- SnGe5N8 [R-3m]: DFT-PBE energy of formation 0.05 eV per atom
- Fe2HgP2O8 [Fddd]: PBE+U volume 12.9 Å³ per atom